wurtzite AlN, Ti-on-Al substitution paired with an interstitial H atom, charge +1, spin 1/2, about Cs symmetry, nucleus: Al with 4 N at 1.88 to 1.90 Å, 3.21 Å from the atom with the most spin / DD-PBE0 on HSE06 geometries (remark: this charge is never the stable one; the isotropic part lacks core polarization) / a_iso(²⁷Al): 16.3 MHz / ²⁷Al dipolar hyperfine coupling b (A∥ = a_iso + 2b): 1.30 MHz
amorphous indium gallium zinc oxide with an atomic ratio of In:Ga:Zn = 2:1:3, Zn atom (bonded to 4 O at 1.97 to 2.03 Å), pristine, quenched model 4 / LAK on r²SCAN geometries (remark: such values missed their lab check; a learned potential made the glass) / C_Q (e²qQ/h) of ⁶⁷Zn: -4.3 MHz
bilayer of PtSSe (S-Pt-Se from the bottom) on PtSSe (Se-Pt-S from the bottom) in AcB BcA stacking, stacking notation starts at the bottom, capitals mark anions / optB86b-vdW (remark: not checked against measurements; sensitive to the choice of valence shells) / energy relative to AcB CaB stacking: 127.74 meV per unit cell / vertical distance between the nearest atomic planes of adjacent layers: 3.610 angstrom
model 3 of an O vacancy near the interface of SiO2 on polar 4H-SiC faces, 0.6 Å into the amorphous SiO2 from interface 2, the C face, (000-1), of 4H-SiC against SiO2, at a site bonded to 1 C + 1 Si / HISS (remark: one site in one model; shallow levels aren't counted) / stable charge state across the 4H-SiC band gap: 0.00 e